Calculated properties

| compound | symmetry | system | method | remark | result | measured |
|---|---|---|---|---|---|---|
| Ga3Al3N4P2 | P3m1 | C substituting for N (site 3 of 4), 1 in 12 | hybrid DFT (HSE06) | - | density of states within about 0.4 eV of the Fermi level 0.049 states/eV per atom | - |
| Hf4ZnAlN2 | P-6m2 | - | AM05 | doubtful: it includes the strain energy of another functional's geometry | energy of formation -1.16 eV/atom | - |
| TiSTe | R-3m | two-dimensional crystal, layer count 3 | rVV10 | - | density of states within about 0.2 eV of the Fermi level 0.534 states/eV per atom | - |
| Ge6SSeTe4 | P1 | neutral Te vacancy (site 1 of 4), 24-atom cell, from the pure elements | SCAN+rVV10 | doubtful: it includes the strain energy of another functional's geometry | defect formation energy 2.32 eV | - |
| Hf2Zr3N5 | I4/mmm | (110) surface, 9.1 Å film | vdW-DF2 | - | work function 2.92 eV | - |
| YAgS2 (100) | C2 | 16.6-Å-thick slab | r2SCAN+D3(BJ)-ATM | - | surface energy 0.74 J/m2 | - |
| Hf2Se3 (010) | C2/c | 5.6-Å-thick slab | DFT (r2SCAN) | - | mean distance to the nearest neighbour 2.561 Å; distance between the film's outermost nuclei 3.998 Å; shortest distance between two atoms 2.431 Å | - |
| Y2Ir3Rh | R-3m | neutral antisite Y on the Rh sublattice, 24-atom supercell, referenced to the pure elements | DFT (r2SCAN) | - | defect formation energy 2.15 eV | - |
| Pd2NiAu | P4/mmm | - | hybrid DFT (HSE06) | - | density of states within about 0.2 eV of the Fermi level 0.381 states/eV per atom; spin polarisation near the Fermi level -44.16 %; largest spin moment on one atom 1.401 μB | - |
| wolframite-type magnesium molybdate | - | - | WC | doubtful: it includes the strain energy of another functional's geometry | energy of formation -2.47 eV/atom | MgMoO4 (C2/m): formation enthalpy = -335.5 kcal/mol (298 K) |
| W3CoNiAl3 | P-62c | - | hybrid DFT (HSE06) | - | density of states within about 0.4 eV of the Fermi level 0.550 states/eV per atom | - |
| ScGa2Al3N6 | P3m1 | S substituting for N (site 4 of 6), 1 in 18 | OFR2 | - | computed widest gap near the Fermi level 1.863 eV; computed gap between filled and empty levels 0.000 eV | - |